DFT results

MgCdGe2Bi4 (I-4)
functional: LDA
volume: 33.0 Å^3/atom

BiAl4Sb3 (I4mm)
functional: HSE06+D3(BJ)
volume: 25.4 Å^3/atom

Au2ScHgSi2 (P-6m2)
functional: LDA
volume: 17.5 Å^3/atom

Ba2Au4ZnGaIn2 (C222), +1% biaxial strain in the (001) plane
functional: GGA-PBEsol
volume: 24.0 Å^3/atom